With r2SCAN meta-GGA, we obtain for BaMg2FeH8 [P-3m1] a r2SCAN band gap before spin-orbit correction of 1.92 eV. With r2SCAN meta-GGA, we obtain for Sr2Au [Cmc2_1] a per-atom electron population of the occupied Au(5d) states of 9.9 and a barycentre of the filled part of the Au 5d band referenced to the Fermi energy of -4.75 eV. Calculations on Cs2Sr3I8 [C2/m] with r2SCAN+rVV10 yield a Sr–I nearest-neighbor distance of 3.24 Å and a Cs–I nearest-neighbor distance of 3.76 Å. With r2SCAN+U+rVV10, we obtain for CsAg2MnBr8 [P-1] an Ag–Br nearest-neighbor distance of 2.56 Å, a Mn–Br nearest-neighbor distance of 2.65 Å, a shortest Br–Br distance of 2.73 Å and a Cs–Br nearest-neighbor distance of 3.68 Å. With r2SCAN meta-GGA, we obtain for TaVMo14 [Cmmm] a real part of the dielectric constant at a wavelength of 633 nm of -0.71 and an imaginary permittivity ε″ at 633 nm of 30. With r2SCAN meta-GGA, we obtain for La6Ru2RhPt [R3] a ħω_p of 2.49 eV, a root-mean-square Fermi velocity of 3.73 ×10⁵ m/s, a resistivity–mean free path product (ρλ) of 31.0 ×10⁻¹⁶ Ω m², a minimum plasma frequency of 2.40 eV, a maximum plasma energy ħω_p of 2.66 eV and a product of bulk resistivity and mean free path (ρ0λ) along the optimal axis of 28.2 ×10⁻¹⁶ Ω m². Calculations on HfIrPdAl [F-43m] with r2SCAN meta-GGA yield a per-atom electron population of the occupied Al(3p) states of 2.3 and a barycentre of the filled part of the Al 3p band referenced to the Fermi energy of -4.04 eV. With r2SCAN meta-GGA, we obtain for HfZrRh2Sb2 [R3m] a VB1–VB2 splitting of 0.00 eV. Calculations on Fr2NaUCl6 [Fm-3m] with r2SCAN+U yield a size of the spin moment per uranium atom with spin-orbit interaction included of 2.60 μ_B and a net spin magnetic moment including spin–orbit interaction of 2.90 μB per formula unit. Calculations on MgPd4PtSb [P4/mmm] with r2SCAN meta-GGA yield a mean atoms-in-molecules (AIM) charge on Mg of 1.63 e, a mean atoms-in-molecules (AIM) charge on Pd of -0.36 e, a mean atoms-in-molecules (AIM) charge on Pt of -0.85 e and a mean atoms-in-molecules (AIM) charge on Sb of 0.64 e. With r2SCAN meta-GGA, we obtain for Sm2Pt3Ge5 [Ibam] an interband imaginary permittivity ε″ at 0.5 eV of 56, an interband imaginary permittivity ε″ at 0.75 eV of 39, an interband imaginary permittivity ε″ at 1 eV of 33, an interband imaginary permittivity ε″ at 1.25 eV of 28, an interband imaginary permittivity ε″ at 1.5 eV of 26 and an interband imaginary permittivity ε″ at 2 eV of 18. With r2SCAN meta-GGA, we obtain for Hf3Ni4Si2 [P-62m] (remark: metallic, and in good metals electrons carry most of the heat) a Pugh's ratio B/G of 2.47, a longitudinal wave speed cL of 5.11 km s⁻¹, a transverse sound velocity of 2.62 km s⁻¹, a Debye-averaged speed of sound of 2.94 km s⁻¹, a Debye temperature θD of 360 K and a minimum lattice thermal conductivity of 0.98 W/mK. With r2SCAN meta-GGA, we obtain for FeNiPd [C2/m] a cell volume per atom of 12.6 A^3/atom. Calculations on AcMo(BO3)2 [R-3] with r2SCAN+U yield an average Bader volume per Ac atom of 21.8 Å3, an average Bader volume per Mo atom of 12.6 Å3, an average Bader volume per B atom of 1.6 Å3 and an average Bader volume per O atom of 14.5 Å3. With r2SCAN meta-GGA, we obtain for Ba2Ni4InSn [P-3m1] a CIELAB lightness L* of 76, an a* of -3, a b* coordinate in CIELAB colour space of 2 and a C*ab of 3. Calculations on C12H16Cd5Cl2N28O2 [P-1] with r2SCAN+rVV10 shifted to the HSE06 gap yield a refractive index at 589 nm at 29° to the c axis of 1.68, a RI at 589 nm (vibration direction 49° from a) of 1.70 and a refractive index n at 11° from [010] (λ = 589 nm) of 1.94.